C24H18N6 (P-1), at 1 GPa; rVV10; lowest optical phonon at the zone centre (negative if imaginary) 50.11 cm⁻¹
cubic TiIrCu4 (No. 216), +1.2% biaxial strain parallel to (001); r2SCAN+rVV10+SOC; volume 12.5 Å³/atom
rhombohedral Mo2SSeTe2 (No. 160); r2SCAN (remark: doubtful: it includes the strain energy of another functional's geometry); formation energy -0.54 eV/atom
rhombohedral BaLi4Sb2 (No. 166), shear strain of +2.25% between the [0001] and [11-20] directions; GW (G0W0@r2SCAN); calculated band gap 1.23 eV